Computed values

DD-RSH-CAM predicts that Ti at the Zn position in ordered Mg₀.₁₂₅Zn₀.₈₇₅Se (No. 216) (ordered alloy, Wyckoff position 4b, coordinated by 4 Se at an average distance of 2.47 Å) (remark: this method missed its lab check on levels) has a zero phonon line (hole capture at charge 0) of 1.61 eV, a relaxation energy (hole capture at charge 0) of 0.36 eV, a mean phonon energy (hole capture at charge 0) of 26 meV, a lower bound on the Huang Rhys factor (hole capture at charge 0) of 14.0, a classical barrier to nonradiative capture (hole capture at charge 0) of 1.10 eV and an emission peak if radiative (hole capture at charge 0) of 1.26 eV. PBEsol on r²SCAN geometries predicts that Mn diffusion via vacancies in Al₃Nb (No. 139) (on the Al sublattice, in a pair with one Al vacancy) (remark: the same calculation in r2SCAN missed its lab check) has an activation energy of diffusion at a fixed vacancy concentration of 1.30 eV. DFT-LDA gives polar orthorhombic HfO₂ (space group 29) with cation-site Ba at 6.25% and compensating O vacancies on 3.12% of the O sublattice ((111) film with εxx = εyy = +2% in the film plane, one Hf₃₀Ba₂O₆₂ SQS supercell, homogeneous reversal via space group Pbcm, O atoms traversing the cation planes) (remark: not checked against measurements) a switching barrier of 149.1 meV per formula unit, an energy of the reversed state relative to the start, with the dopants left in place of 8.1 meV per formula unit and a spontaneous polarization (half the charge switched along c) of 71.0 μC/cm². r²SCAN+rVV10 gives the reaction Al-N + CH3OH → Al-OCH3 + H-N of one molecule with one Al-N bond in amorphous AlN (at one 1.92 Å bond picked as typical, with the attacked Al bonded to 4 N, and the leaving N to 4 Al at angles of 102°, 106° and 124° to the bond, in the product) (remark: a learned potential made the glass; other bonds change too; the molecule falls apart with no barrier; the attacked bond doesn't fully break) a Bader charge of the attacked Al of 2.42 e, a Bader charge of the leaving N of -1.98 e, a Bader charge of the molecule's O of -1.48 e and a Bader charge of the transferred H of 0.36 e.